Computed values

Cs2Mg25H52 (P1) | r²SCAN+rVV10 | magnetization M: 0.00 μB/atom
TiV₂C (Cmcm) | r²SCAN | crystallographic density Dx: 5.86 g/cm^3 | decomposition energy ΔEd (compound minus competing phases): 84 meV per atom | E_coh: 5.83 eV/atom | DOS at the Fermi level: 0.69 per eV per atom